Calculated properties

Crystal & Case & Method & Remark & ¹⁷O quadrupolar coupling constant C_Q [MHz] & η (EFG) \\
\hline
amorphous InGaZnO4 of low density (4.75 g/cm³) & O atom (bonded to 1 Ga and 2 Zn; 2.66 Å from the defect) at an O vacancy (charge +2; the missing O was bonded to 1 In and 3 Zn; nearest metals In at 2.0 Å, Zn at 2.0 Å, Zn at 2.3 Å, Zn at 3.1 Å and Zn at 3.2 Å) & r²SCAN & such values missed their lab check; a learned potential made the glass & 5.81 & 0.44 \\